Computed values

| Formula | Space group | Functional | Result | measured |
|---|---|---|---|---|
| KTbO2 | R-3m, No. 166 | r2SCAN | formation energy -3.02 eV atom⁻¹ | - |
| Mg2VNi3Sb3 | Imm2, No. 44 | r2SCAN | atomic volume 17.5 Å³/atom | - |
| Be9B2C2 | P4/mmm, No. 123 | r2SCAN+rVV10 | total magnetic moment per atom 0.00 μB/atom | - |
| K2CrCl4 | Pbam | PBE | formation energy -1.54 eV atom⁻¹ | K2CrCl4 (phase not stated): formation enthalpy = -303.6 kcal/mol |
| SnSb2Te4 | R-3m, No. 166 | evGW0 | calculated band gap E_g 0.42 eV | - |
| Eu5Ge3 | I4/mcm, No. 140 | PBE | calculated density 7.01 g cm⁻³; energy relative to competing phases -16 meV per atom; E_coh 3.27 eV atom⁻¹; total DOS at the Fermi energy 1.05 per eV per atom | - |
| NiThTe | Pnma | r2SCAN+rVV10 | atomic volume 22.9 Å³/atom | - |
| Z-phase CrTaN | P4/nmm, No. 129 | r2SCAN | calculated density 12.31 g cm⁻³; energy relative to competing phases 84 meV per atom; E_coh 6.23 eV atom⁻¹; total DOS at the Fermi energy 0.32 per eV per atom | - |
| Ca2MgPd2 | Immm, No. 71 | r2SCAN | total magnetic moment per atom 0.00 μB/atom | - |
| TlTaKrCl6 | F-43m, No. 216 | r2SCAN+rVV10 | calculated density 4.53 g cm⁻³; energy relative to competing phases 22 meV per atom; E_coh 3.48 eV atom⁻¹ | - |
| CsFeCr2O8 | P-3, No. 147 | r2SCAN+U | total magnetic moment per atom 0.00 μB/atom | - |
| NaHP2O6 | Cc, No. 9 | r2SCAN | atomic volume 13.1 Å³/atom | - |
| PbBiO2I | Pnma | r2SCAN+rVV10 | total magnetic moment per atom 0.00 μB/atom | - |
| Eu2OsH6 | P6_3mc, No. 186 | r2SCAN+U, with Eu²⁺ and U = 5 eV | energy gap E_g including the 4f states at the r2SCAN+U level 2.34 eV | - |
| Tl2LuYO4 | P3m1, No. 156 | r2SCAN+rVV10 | atomic volume 16.8 Å³/atom | - |
| Cs2CdFeO4 | I-4, No. 82 | r2SCAN+U | total magnetic moment per atom 0.00 μB/atom | - |